DFT results

Ge1 Mn1 O4 (Cmmm) by hybrid HSE06, Reuss's bound at 300 K → KR (300 K, HSE06) 243.6 GPa